Relaxed structures from a DFT study of the reaction OH* + H2S → SH* + H2O (surface group's replacement) on hydroxylated β-Ga2O3(010), with 5.8 terminal OH and 5.8 bridging OH per nm²

They can include metastable forms and reference structures, such as a clean host or a free molecule. Learned potentials proposed many of the starting structures, and made any amorphous part.

A slab (Ga48H34O88S), relaxed in r2SCAN+rVV10 with the first 64 atoms held:
171
Lattice="11.595 0 0 -2.9132 11.8541 0 0 0 27.5" pbc="T T F"
H 0.086 2.013 6
H 5.876 2.017 6.003
H 3.481 5.823 6.08
H 9.279 5.826 6.08
H 0.776 6.104 6.14
H 6.575 6.106 6.142
H 3.143 9.469 6.338
H 8.938 9.467 6.337
O 2.661 6.245 6.365
O 8.458 6.245 6.366
O -0.102 5.953 6.536
O 5.697 5.956 6.537
O 2.764 10.25 6.752
O 8.56 10.249 6.751
O -0.211 1.915 6.909
O 5.583 1.913 6.912
H -0.789 7.461 7.334
H 5.008 7.463 7.335
H 4.661 0.448 7.402
H 10.461 0.448 7.402
H -1.98 11.414 7.382
H 3.818 11.414 7.382
H 4.384 3.201 7.571
H 10.173 3.206 7.567
Ga 0.117 4.928 8.009
Ga 5.914 4.929 8.009
Ga 2.827 6.977 7.999
Ga 8.624 6.977 8
O 1.466 0.061 8.066
O 7.263 0.061 8.067
O -1.32 7.886 8.054
O 4.477 7.888 8.054
O 1.3 11.826 8.139
O 7.098 11.827 8.137
O 1.547 3.789 8.156
O 7.344 3.789 8.156
O 4.306 3.982 8.152
O 10.102 3.982 8.155
O 1.374 8.075 8.207
O 7.172 8.075 8.207
Ga 1.709 9.922 8.244
Ga 7.506 9.922 8.243
Ga 1.116 1.959 8.26
Ga 6.912 1.959 8.261
Ga 2.921 4.041 9.534
Ga 8.717 4.042 9.535
Ga 4.236 1.048 9.645
Ga 10.034 1.049 9.644
O 2.686 2.036 9.598
O 8.483 2.036 9.598
O 0.06 5.902 9.586
O 5.857 5.903 9.587
O 2.857 5.961 9.554
O 8.654 5.961 9.555
Ga -0.029 7.827 9.558
Ga 5.768 7.827 9.558
O 0.17 9.835 9.603
O 5.967 9.835 9.604
Ga -1.381 10.825 9.586
Ga 4.416 10.825 9.586
O 2.834 9.941 9.747
O 8.632 9.941 9.747
O 0.026 1.931 9.768
O 5.823 1.93 9.769
O 4.15 3.977 11.045
O 9.948 3.981 11.048
O -1.292 7.879 11.042
O 4.509 7.879 11.049
O 1.54 3.847 11.13
O 7.34 3.852 11.131
Ga -0.034 4.839 11.068
Ga 5.761 4.839 11.069
Ga 2.903 7.003 11.073
Ga 8.693 7.005 11.073
O 1.334 8.014 11.141
O 7.127 8.012 11.142
O 4.279 0.046 11.188
O 10.07 0.046 11.185
Ga 1.329 1.866 11.217
Ga 7.127 1.87 11.217
Ga 1.552 9.991 11.214
Ga 7.346 9.987 11.212
O -1.401 11.811 11.157
O 4.394 11.815 11.158
Ga 2.98 4.04 12.556
Ga 8.777 4.048 12.558
O 0.051 5.904 12.569
O 5.854 5.896 12.572
O 2.818 5.958 12.589
O 8.621 5.966 12.598
Ga -0.121 7.819 12.563
Ga 5.668 7.814 12.593
O 0.092 9.796 12.65
O 5.889 9.799 12.643
Ga 4.354 1.07 12.726
Ga 10.144 1.068 12.723
O 0.166 1.923 12.735
O 5.966 1.935 12.736
O 2.773 2.056 12.651
O 8.567 2.066 12.656
O 8.504 9.936 12.745
Ga -1.48 10.809 12.712
Ga 4.324 10.813 12.714
O 2.712 9.938 12.751
O 4.284 3.99 13.998
O 10.082 4.003 13.999
O -1.398 7.845 14.036
Ga 0.078 4.884 14.081
Ga 5.862 4.895 14.094
Ga 2.831 6.947 14.142
Ga 8.604 6.975 14.135
O 4.419 7.823 14.059
O 4.268 0.039 14.247
O 10.049 0.035 14.239
Ga 1.403 1.892 14.248
O 1.625 3.894 14.152
O 7.429 3.918 14.177
O 1.271 7.946 14.175
O 7.049 7.942 14.177
Ga 1.451 9.965 14.23
Ga 7.221 9.956 14.222
Ga 7.197 1.902 14.252
O -1.434 11.828 14.261
O 4.345 11.84 14.256
Ga 3.194 3.989 15.508
Ga 8.995 3.98 15.506
Ga -0.251 7.854 15.521
O 0.014 1.964 15.641
O 5.814 1.972 15.644
O 2.765 2.159 15.635
O 8.57 2.155 15.633
O 0.079 5.941 15.6
O 5.852 5.914 15.638
Ga 5.531 7.844 15.642
O 0.054 9.71 15.573
O 5.808 9.717 15.552
O 2.817 5.853 15.661
O 8.652 5.89 15.681
O 8.519 9.931 15.724
Ga 4.202 1.034 15.809
Ga 10.002 1.018 15.804
O 2.723 9.927 15.778
Ga -1.407 10.79 15.8
Ga 4.384 10.822 15.806
H -0.05 2.748 16.216
H 5.747 2.75 16.227
H 5.39 5.402 16.347
H -0.352 5.467 16.347
H 3.342 6.422 16.335
H 9.196 6.325 16.372
H 7.99 10.377 16.432
H 2.185 10.398 16.468
O 4.505 4.017 16.883
O 10.297 4.05 16.878
O 4.149 7.6 16.915
H 3.542 8.352 16.913
O -1.262 7.618 17.06
O 4.423 0.003 17.278
O 7.298 11.843 17.279
H 8.249 8.122 17.362
O 4.579 11.557 17.439
O -1.238 11.484 17.454
H 0.865 0.068 17.742
H 6.682 0.129 17.743
H -1.183 8.329 17.703
H 0.631 11.693 17.667
H 6.408 11.721 17.661
H 9.993 3.927 17.78
H 4.187 3.972 17.788
S 7.025 7.788 17.831
H 6.705 9.058 18.138

A slab (Ga48H34O88S), relaxed in r2SCAN+rVV10 with the first 64 atoms held:
171
Lattice="11.595 0 0 -2.9132 11.8541 0 0 0 27.5" pbc="T T F"
H 0.086 2.013 6
H 5.876 2.017 6.003
H 3.481 5.823 6.08
H 9.279 5.826 6.08
H 0.776 6.104 6.14
H 6.575 6.106 6.142
H 3.143 9.469 6.338
H 8.938 9.467 6.337
O 2.661 6.245 6.365
O 8.458 6.245 6.366
O -0.102 5.953 6.536
O 5.697 5.956 6.537
O 2.764 10.25 6.752
O 8.56 10.249 6.751
O -0.211 1.915 6.909
O 5.583 1.913 6.912
H -0.789 7.461 7.334
H 5.008 7.463 7.335
H 4.661 0.448 7.402
H 10.461 0.448 7.402
H -1.98 11.414 7.382
H 3.818 11.414 7.382
H 4.384 3.201 7.571
H 10.173 3.206 7.567
Ga 0.117 4.928 8.009
Ga 5.914 4.929 8.009
Ga 2.827 6.977 7.999
Ga 8.624 6.977 8
O 1.466 0.061 8.066
O 7.263 0.061 8.067
O -1.32 7.886 8.054
O 4.477 7.888 8.054
O 1.3 11.826 8.139
O 7.098 11.827 8.137
O 1.547 3.789 8.156
O 7.344 3.789 8.156
O 4.306 3.982 8.152
O 10.102 3.982 8.155
O 1.374 8.075 8.207
O 7.172 8.075 8.207
Ga 1.709 9.922 8.244
Ga 7.506 9.922 8.243
Ga 1.116 1.959 8.26
Ga 6.912 1.959 8.261
Ga 2.921 4.041 9.534
Ga 8.717 4.042 9.535
Ga 4.236 1.048 9.645
Ga 10.034 1.049 9.644
O 2.686 2.036 9.598
O 8.483 2.036 9.598
O 0.06 5.902 9.586
O 5.857 5.903 9.587
O 2.857 5.961 9.554
O 8.654 5.961 9.555
Ga -0.029 7.827 9.558
Ga 5.768 7.827 9.558
O 0.17 9.835 9.603
O 5.967 9.835 9.604
Ga -1.381 10.825 9.586
Ga 4.416 10.825 9.586
O 2.834 9.941 9.747
O 8.632 9.941 9.747
O 0.026 1.931 9.768
O 5.823 1.93 9.769
O 4.15 3.977 11.048
O 9.946 3.978 11.047
O -1.292 7.881 11.039
O 4.503 7.883 11.04
O 1.542 3.844 11.134
O 7.338 3.847 11.132
Ga -0.035 4.834 11.066
Ga 5.762 4.837 11.068
Ga 2.898 7.001 11.074
Ga 8.695 7.005 11.073
O 1.332 8.014 11.138
O 7.126 8.017 11.138
O 4.275 0.047 11.188
O 10.071 0.052 11.193
Ga 1.329 1.866 11.221
Ga 7.129 1.868 11.22
Ga 1.549 9.992 11.213
Ga 7.345 9.996 11.209
O -1.401 11.813 11.158
O 4.395 11.813 11.158
Ga 2.985 4.04 12.562
Ga 8.779 4.046 12.561
O 0.058 5.899 12.562
O 5.839 5.904 12.566
O 2.819 5.959 12.594
O 8.61 5.964 12.591
Ga -0.122 7.814 12.562
Ga 5.671 7.82 12.563
O 0.09 9.798 12.65
Ga 4.354 1.06 12.733
Ga 10.15 1.063 12.744
O 0.174 1.916 12.747
O 5.97 1.917 12.742
O 2.777 2.056 12.662
O 8.574 2.059 12.658
O 5.886 9.805 12.652
O 2.707 9.942 12.746
O 8.498 9.947 12.739
Ga -1.479 10.809 12.712
Ga 4.316 10.817 12.716
O 4.293 4.007 14.002
O 10.093 4.009 13.995
O -1.401 7.826 14.012
O 4.381 7.852 14.022
Ga 0.085 4.895 14.084
Ga 5.878 4.899 14.087
Ga 2.8 6.958 14.138
Ga 8.598 6.964 14.138
O 1.64 3.907 14.174
O 7.432 3.919 14.156
O 1.249 7.945 14.159
O 7.032 7.937 14.157
Ga 1.445 9.952 14.232
Ga 7.231 9.966 14.225
O 4.266 0.026 14.254
O 10.071 0.035 14.278
Ga 1.41 1.891 14.262
Ga 7.207 1.902 14.256
O -1.439 11.819 14.269
O 4.366 11.828 14.269
Ga 3.211 3.99 15.515
Ga 9.009 4.003 15.509
Ga -0.302 7.85 15.534
Ga 5.503 7.851 15.524
O 5.815 1.969 15.64
O 2.783 2.159 15.637
O 8.573 2.179 15.614
O 0.125 5.953 15.604
O 5.901 5.952 15.616
O 0.056 9.691 15.599
O 5.854 9.702 15.597
O 8.612 9.795 15.613
O 0.035 1.953 15.659
O 2.869 5.89 15.679
O 8.657 5.891 15.676
O 2.751 9.875 15.738
Ga 4.212 1.021 15.817
Ga 10.005 1.038 15.837
Ga -1.402 10.79 15.808
Ga 4.398 10.802 15.814
H 5.756 2.747 16.225
H -0.049 2.751 16.216
H -0.328 5.471 16.336
H 5.446 5.461 16.341
H 3.407 6.385 16.359
H 9.206 6.394 16.357
H 8.198 9.605 16.479
H 2.213 10.282 16.457
O 10.348 4.038 16.847
O 4.53 4.044 16.871
O -1.346 7.472 17.018
O 4.469 7.552 17.043
H 3.989 8.328 17.35
O 1.513 11.847 17.286
O 10.053 0.254 17.453
H -1.769 8.195 17.495
O -1.29 11.505 17.451
O 4.479 11.524 17.46
H 6.537 0.038 17.722
H 0.86 0.196 17.675
H 9.119 0.159 17.734
H 0.639 11.688 17.686
H 4.23 4.003 17.783
H 10.062 3.951 17.76
H 6.456 8.736 18.32
H 7.444 10.44 18.257
S 7.679 9.163 18.687

A slab (Ga48H34O88S), relaxed in r2SCAN+rVV10 with the first 64 atoms held:
171
Lattice="11.595 0 0 -2.9132 11.8541 0 0 0 27.5" pbc="T T F"
H 0.086 2.013 6
H 5.876 2.017 6.003
H 3.481 5.823 6.08
H 9.279 5.826 6.08
H 0.776 6.104 6.14
H 6.575 6.106 6.142
H 3.143 9.469 6.338
H 8.938 9.467 6.337
O 2.661 6.245 6.365
O 8.458 6.245 6.366
O -0.102 5.953 6.536
O 5.697 5.956 6.537
O 2.764 10.25 6.752
O 8.56 10.249 6.751
O -0.211 1.915 6.909
O 5.583 1.913 6.912
H -0.789 7.461 7.334
H 5.008 7.463 7.335
H 4.661 0.448 7.402
H 10.461 0.448 7.402
H -1.98 11.414 7.382
H 3.818 11.414 7.382
H 4.384 3.201 7.571
H 10.173 3.206 7.567
Ga 0.117 4.928 8.009
Ga 5.914 4.929 8.009
Ga 2.827 6.977 7.999
Ga 8.624 6.977 8
O 1.466 0.061 8.066
O 7.263 0.061 8.067
O -1.32 7.886 8.054
O 4.477 7.888 8.054
O 1.3 11.826 8.139
O 7.098 11.827 8.137
O 1.547 3.789 8.156
O 7.344 3.789 8.156
O 4.306 3.982 8.152
O 10.102 3.982 8.155
O 1.374 8.075 8.207
O 7.172 8.075 8.207
Ga 1.709 9.922 8.244
Ga 7.506 9.922 8.243
Ga 1.116 1.959 8.26
Ga 6.912 1.959 8.261
Ga 2.921 4.041 9.534
Ga 8.717 4.042 9.535
Ga 4.236 1.048 9.645
Ga 10.034 1.049 9.644
O 2.686 2.036 9.598
O 8.483 2.036 9.598
O 0.06 5.902 9.586
O 5.857 5.903 9.587
O 2.857 5.961 9.554
O 8.654 5.961 9.555
Ga -0.029 7.827 9.558
Ga 5.768 7.827 9.558
O 0.17 9.835 9.603
O 5.967 9.835 9.604
Ga -1.381 10.825 9.586
Ga 4.416 10.825 9.586
O 2.834 9.941 9.747
O 8.632 9.941 9.747
O 0.026 1.931 9.768
O 5.823 1.93 9.769
O 4.15 3.978 11.046
O 9.947 3.978 11.048
O -1.294 7.879 11.04
O 4.504 7.881 11.04
O 1.541 3.847 11.133
O 7.338 3.847 11.134
Ga -0.036 4.836 11.067
Ga 5.761 4.838 11.069
Ga 2.898 7.001 11.074
Ga 8.694 7.001 11.075
O 1.33 8.013 11.14
O 7.128 8.015 11.139
O 4.275 0.047 11.188
O 10.073 0.049 11.188
Ga 1.33 1.869 11.22
Ga 7.127 1.869 11.222
Ga 1.55 9.991 11.212
Ga 7.348 9.993 11.212
O -1.4 11.814 11.156
O 4.396 11.814 11.158
Ga 2.985 4.042 12.563
Ga 8.782 4.04 12.563
O 0.049 5.9 12.568
O 5.848 5.904 12.567
O 2.815 5.96 12.594
O 8.613 5.958 12.595
Ga -0.126 7.815 12.564
Ga 5.67 7.82 12.564
O 0.091 9.798 12.648
O 5.888 9.802 12.648
Ga 4.354 1.064 12.73
Ga 10.151 1.065 12.732
O 0.174 1.921 12.744
O 5.971 1.919 12.746
O 2.777 2.058 12.659
O 8.574 2.06 12.661
O 2.708 9.941 12.745
O 8.506 9.942 12.745
Ga -1.477 10.814 12.712
Ga 4.32 10.815 12.714
O 4.296 4.006 13.992
O 10.091 4.005 14.002
O -1.412 7.845 14.021
O 4.384 7.847 14.019
Ga 0.085 4.888 14.086
Ga 5.88 4.897 14.088
Ga 2.804 6.954 14.142
Ga 8.597 6.957 14.141
O 4.262 0.025 14.249
O 1.642 3.908 14.169
O 7.433 3.908 14.175
O 1.247 7.941 14.161
O 7.045 7.948 14.159
Ga 1.442 9.952 14.225
Ga 7.24 9.958 14.229
O 10.062 0.031 14.252
Ga 1.413 1.898 14.26
Ga 7.203 1.897 14.267
O -1.435 11.827 14.265
O 4.358 11.827 14.268
Ga 3.228 3.993 15.521
Ga 9.01 3.993 15.518
Ga -0.294 7.845 15.529
Ga 5.502 7.851 15.531
O 0.026 1.965 15.646
O 2.787 2.165 15.636
O 8.582 2.163 15.638
O 0.114 5.949 15.607
O 5.914 5.962 15.603
O 0.047 9.693 15.587
O 5.841 9.697 15.584
O 5.825 1.957 15.666
O 2.867 5.883 15.68
O 8.661 5.887 15.679
O 2.743 9.884 15.732
O 8.534 9.884 15.737
Ga 4.214 1.019 15.806
Ga 10.011 1.023 15.818
Ga -1.411 10.787 15.8
Ga 4.394 10.796 15.808
H -0.041 2.748 16.224
H 5.682 2.796 16.16
H -0.336 5.464 16.338
H 5.476 5.467 16.339
H 3.393 6.385 16.369
H 9.194 6.395 16.361
H 2.207 10.253 16.467
H 8.003 10.301 16.458
O 4.591 4.053 16.817
O 10.339 4.038 16.865
O -1.347 7.513 17.021
O 4.452 7.522 17.022
O 4.378 0.018 17.311
O 7.325 11.845 17.282
H -1.721 8.29 17.446
O -1.24 11.501 17.442
O 4.553 11.516 17.449
H 4.095 8.298 17.463
H 0.559 11.669 17.625
H 0.863 0.08 17.737
H 6.653 0.097 17.729
H 4.409 3.755 17.724
H 6.454 11.684 17.685
H 10.048 4.013 17.78
H 4.597 1.344 18.788
H 5.999 2.507 19.476
S 4.673 2.39 19.656

A slab (Ga48H34O88S), relaxed in r2SCAN+rVV10 with the first 64 atoms held:
171
Lattice="11.595 0 0 -2.9132 11.8541 0 0 0 27.5" pbc="T T F"
H 0.086 2.013 6
H 5.876 2.017 6.003
H 3.481 5.823 6.08
H 9.279 5.826 6.08
H 0.776 6.104 6.14
H 6.575 6.106 6.142
H 3.143 9.469 6.338
H 8.938 9.467 6.337
O 2.661 6.245 6.366
O 8.458 6.245 6.366
O -0.102 5.953 6.536
O 5.697 5.956 6.538
O 2.764 10.25 6.752
O 8.56 10.249 6.75
O -0.211 1.915 6.909
O 5.583 1.913 6.912
H -0.789 7.461 7.334
H 5.008 7.463 7.335
H 4.661 0.448 7.402
H 10.461 0.448 7.402
H -1.98 11.414 7.382
H 3.818 11.414 7.382
H 4.384 3.201 7.571
H 10.173 3.206 7.567
Ga 0.117 4.928 8.009
Ga 5.914 4.929 8.009
Ga 2.827 6.977 7.999
Ga 8.624 6.977 8
O 1.466 0.061 8.066
O 7.262 0.062 8.067
O -1.32 7.886 8.054
O 4.476 7.888 8.054
O 1.3 11.826 8.138
O 7.098 11.827 8.137
O 1.547 3.789 8.156
O 7.344 3.789 8.156
O 4.306 3.982 8.152
O 10.102 3.982 8.155
O 1.374 8.075 8.206
O 7.172 8.075 8.206
Ga 1.709 9.922 8.244
Ga 7.506 9.922 8.244
Ga 1.116 1.959 8.26
Ga 6.912 1.959 8.261
Ga 2.921 4.041 9.534
Ga 8.717 4.042 9.535
Ga 4.236 1.048 9.644
Ga 10.034 1.049 9.644
O 2.686 2.036 9.598
O 8.483 2.036 9.598
O 0.06 5.902 9.586
O 5.857 5.903 9.587
O 2.857 5.961 9.554
O 8.654 5.961 9.554
Ga -0.03 7.827 9.558
Ga 5.768 7.827 9.558
O 0.17 9.834 9.603
O 5.967 9.835 9.604
Ga -1.381 10.825 9.586
Ga 4.416 10.825 9.586
O 2.834 9.941 9.747
O 8.632 9.941 9.747
O 0.026 1.931 9.768
O 5.823 1.93 9.769
O -1.292 7.879 11.04
O 4.503 7.88 11.04
O 1.542 3.85 11.135
O 7.341 3.852 11.137
O 4.15 3.981 11.053
O 9.943 3.986 11.062
Ga -0.037 4.841 11.075
Ga 5.765 4.839 11.074
Ga 2.897 7.001 11.069
Ga 8.697 7 11.073
O 1.329 8.011 11.138
O 7.127 8.008 11.137
O 4.397 11.82 11.148
O 4.275 0.05 11.188
O 10.075 0.045 11.185
Ga 1.327 1.873 11.221
Ga 7.129 1.878 11.215
Ga 1.544 9.992 11.208
Ga 7.349 9.988 11.211
O -1.405 11.817 11.156
O 8.577 2.061 12.646
Ga 2.984 4.042 12.569
Ga 8.791 4.052 12.598
O 0.041 5.895 12.584
O 5.835 5.896 12.584
O 2.816 5.958 12.588
O 8.606 5.97 12.596
Ga -0.125 7.817 12.566
Ga 5.672 7.811 12.562
O 0.092 9.808 12.639
O 5.895 9.79 12.641
Ga 4.352 1.064 12.731
Ga 10.155 1.065 12.725
O 0.17 1.934 12.745
O 5.964 1.935 12.743
O 2.775 2.063 12.659
O 2.706 9.94 12.737
O 8.51 9.926 12.741
Ga -1.48 10.811 12.708
Ga 4.324 10.796 12.685
O 4.284 3.993 14.028
O -1.413 7.872 14.016
O 4.377 7.865 14.012
O 10.039 4.026 14.072
Ga 0.044 4.881 14.109
Ga 5.874 4.874 14.101
Ga 2.79 6.976 14.116
Ga 8.606 6.97 14.135
O 1.242 7.963 14.144
O 10.085 0.014 14.233
Ga 7.236 1.894 14.218
O 1.621 3.911 14.189
O 7.429 3.908 14.174
O 7.037 7.949 14.175
Ga 1.44 9.968 14.219
Ga 7.246 9.952 14.229
O 4.389 11.815 14.218
O 4.277 0.041 14.258
Ga 1.42 1.896 14.261
O -1.432 11.828 14.256
Ga 3.178 4.01 15.529
Ga -0.295 7.862 15.526
Ga 5.491 7.856 15.52
O 8.61 2.123 15.587
O 2.821 2.162 15.616
Ga 8.92 4.003 15.639
O 5.873 5.949 15.62
O 0.116 5.98 15.605
O 0.053 9.706 15.583
O 5.833 9.706 15.606
O 0.061 1.943 15.666
O 5.923 1.933 15.713
O 2.837 5.923 15.652
O 8.678 5.943 15.683
O 2.746 9.883 15.745
O 8.543 9.898 15.742
Ga 10.042 1.014 15.789
Ga 4.26 1.056 15.823
Ga -1.396 10.808 15.802
Ga 4.385 10.813 15.767
H -0.092 2.779 16.164
H -0.327 5.479 16.332
H 5.338 5.496 16.313
H 3.373 6.426 16.331
H 6.48 1.551 16.424
H 9.213 6.459 16.357
H 2.195 10.32 16.439
H 8.007 10.306 16.464
O 10.445 4.029 16.812
O 4.344 4.145 17.004
O 4.441 7.527 17.026
O -1.334 7.553 17.038
O 1.532 11.839 17.277
O 4.386 11.823 17.282
O 7.289 11.842 17.272
H 6.138 3.803 17.411
H -1.72 8.342 17.428
H 3.988 8.304 17.365
O -1.216 11.525 17.442
H 0.913 0.161 17.712
H 10.248 3.914 17.746
H 0.646 11.696 17.659
H 3.534 11.734 17.736
H 6.418 11.729 17.682
H 3.925 4.456 17.812
S 7.425 3.955 17.862
H 7.28 5.284 18.002

A slab (Ga48H32O88), relaxed in r2SCAN+rVV10 with the first 64 atoms held:
168
Lattice="11.595 0 0 -2.9132 11.8541 0 0 0 27.5" pbc="T T F"
H 0.086 2.013 6
H 5.876 2.017 6.003
H 3.481 5.823 6.08
H 9.279 5.826 6.08
H 0.776 6.104 6.14
H 6.575 6.106 6.142
H 3.143 9.469 6.338
H 8.938 9.467 6.337
O 2.661 6.245 6.366
O 8.458 6.245 6.366
O -0.102 5.953 6.536
O 5.697 5.956 6.538
O 2.764 10.25 6.752
O 8.56 10.249 6.75
O -0.211 1.915 6.909
O 5.583 1.913 6.912
H -0.789 7.461 7.334
H 5.008 7.463 7.335
H 4.661 0.448 7.402
H 10.461 0.448 7.402
H -1.98 11.414 7.382
H 3.818 11.414 7.382
H 4.384 3.201 7.571
H 10.173 3.206 7.567
Ga 0.117 4.928 8.009
Ga 5.914 4.929 8.009
Ga 2.827 6.977 7.999
Ga 8.624 6.977 8
O 1.466 0.061 8.066
O 7.262 0.062 8.067
O -1.32 7.886 8.054
O 4.476 7.888 8.054
O 1.3 11.826 8.138
O 7.098 11.827 8.137
O 1.547 3.789 8.156
O 7.344 3.789 8.156
O 4.306 3.982 8.152
O 10.102 3.982 8.155
O 1.374 8.075 8.206
O 7.172 8.075 8.206
Ga 1.709 9.922 8.244
Ga 7.506 9.922 8.244
Ga 1.116 1.959 8.26
Ga 6.912 1.959 8.261
Ga 2.921 4.041 9.534
Ga 8.717 4.042 9.535
Ga 4.236 1.048 9.644
Ga 10.034 1.049 9.644
O 2.686 2.036 9.598
O 8.483 2.036 9.598
O 0.06 5.902 9.586
O 5.857 5.903 9.587
O 2.857 5.961 9.554
O 8.654 5.961 9.554
Ga -0.03 7.827 9.558
Ga 5.768 7.827 9.558
O 0.17 9.834 9.603
O 5.967 9.835 9.604
Ga -1.381 10.825 9.586
Ga 4.416 10.825 9.586
O 2.834 9.941 9.747
O 8.632 9.941 9.747
O 0.026 1.931 9.768
O 5.823 1.93 9.769
O 9.949 3.979 11.047
O -1.292 7.885 11.039
O 4.507 7.877 11.043
O 1.543 3.849 11.135
O 7.34 3.848 11.13
O 4.151 3.982 11.052
Ga -0.033 4.838 11.07
Ga 5.763 4.843 11.077
Ga 2.897 7.003 11.07
Ga 8.698 7.005 11.07
O 1.33 8.016 11.138
O 7.129 8.011 11.141
O 4.276 0.049 11.188
O 10.074 0.046 11.187
Ga 1.33 1.871 11.221
Ga 7.127 1.87 11.214
Ga 1.546 9.992 11.211
Ga 7.347 9.99 11.216
O -1.404 11.815 11.156
O 4.395 11.814 11.154
Ga 2.989 4.044 12.572
Ga 8.782 4.048 12.559
O 0.046 5.905 12.569
O 5.847 5.893 12.589
O 2.813 5.962 12.588
O 8.617 5.965 12.589
Ga -0.128 7.823 12.565
Ga 5.673 7.809 12.57
O 0.088 9.81 12.646
O 5.893 9.792 12.648
Ga 4.351 1.063 12.732
Ga 10.158 1.06 12.732
O 0.176 1.922 12.746
O 5.967 1.929 12.74
O 2.777 2.062 12.655
O 8.578 2.055 12.652
O 2.703 9.943 12.745
Ga -1.483 10.817 12.714
Ga 4.323 10.799 12.7
O 8.501 9.943 12.753
O 4.285 4 14.021
O 10.093 4.001 14
O -1.422 7.857 14.015
O 4.384 7.853 14.018
O 7.451 3.912 14.148
Ga 0.082 4.893 14.087
Ga 5.879 4.871 14.112
Ga 2.792 6.976 14.121
Ga 8.595 6.959 14.134
O 1.233 7.957 14.15
Ga 7.228 1.887 14.22
O 1.635 3.911 14.177
O 7.039 7.941 14.177
Ga 1.435 9.971 14.228
Ga 7.238 9.958 14.243
O 4.382 11.817 14.242
O 4.278 0.05 14.266
O 10.065 0.034 14.257
Ga 1.422 1.901 14.261
O -1.432 11.832 14.263
Ga 3.205 4.016 15.545
Ga 9 3.998 15.507
Ga 5.493 7.834 15.536
Ga -0.306 7.857 15.525
O 5.866 2.012 15.64
O 2.801 2.17 15.622
O 8.568 2.165 15.636
O 5.881 5.927 15.637
O 0.089 5.958 15.606
O 0.042 9.702 15.587
O 5.833 9.69 15.596
O 0.03 1.96 15.655
O 2.823 5.925 15.655
O 8.647 5.89 15.672
O 2.738 9.882 15.736
Ga 10.007 1.031 15.818
Ga 4.245 1.069 15.827
O 8.538 9.912 15.753
Ga -1.4 10.815 15.812
Ga 4.387 10.799 15.791
H -0.036 2.746 16.229
H 5.39 5.435 16.348
H -0.366 5.473 16.333
H 3.36 6.429 16.334
H 9.177 6.399 16.355
H 2.201 10.308 16.445
H 6.353 2.028 16.475
H 8.002 10.326 16.472
O 10.318 4.04 16.865
O 4.372 4.141 16.993
O -1.369 7.528 17.013
O 4.421 7.526 17.023
O 4.48 0.021 17.283
O 7.284 11.851 17.285
H -1.769 8.307 17.408
H 4.01 8.314 17.389
O -1.2 11.55 17.44
O 4.467 11.666 17.372
H 0.92 0.162 17.727
H 0.691 11.729 17.687
H 6.413 11.711 17.694
H 3.578 11.778 17.738
H 10.013 4.024 17.775
H 3.97 4.476 17.799
